Computed values

- Si on C's site near the interface of SiO2 on 4H-SiC(11-20), 2.0 Å into the 4H-SiC from interface 2, at a site bonded to 4 Si: HSE (remark: one site in one model; one charge is only metastable; this method missed its lab check) vertical (-1 → 0) level relative to the valence band maximum of 4H-SiC 2.63 eV, E_relax after vertical transition (-1 → 0) 0.66 eV, mass-weighted distortion ΔQ (0/-1) 1.9 amu^½ Å